compound, case, functional, remark, binding energy (positive if bound) relative to interstitial F 7.2 Å into the bixbyite In2O3 (Fermi level at the VBM of bixbyite In2O3) [eV], binding energy (positive if bound) relative to interstitial F 7.2 Å into the bixbyite In2O3 (Fermi level at mid-gap of bixbyite In2O3) [eV], binding energy (positive if bound) relative to interstitial F 7.2 Å into the bixbyite In2O3 (Fermi level at the CBM of bixbyite In2O3) [eV]
V_O–F complex near the a-Al2O3/bixbyite In2O3(001) interface, "4.7 Å deep in bixbyite-phase In2O3, relative to interface 1", r2SCAN, one site in one model; not checked against measurements, 2.18, 3.29, 3.29